Computed values

r²SCAN run on an O vacancy with added H near the interface of SiO2 on the polar faces of 4H-SiC, 0.9 Å into the amorphous SiO2 from interface 1, the Si face, (0001), of 4H-SiC against SiO2 (remark: one site in one model; the passivant doesn't stay bonded at the defect; not checked against measurements) finished: ΔE_r for passivation at E_F = (E_c + E_v)/2 of 4H-SiC (atoms exchanged with H2 molecules, negative = exothermic) = 0.03 eV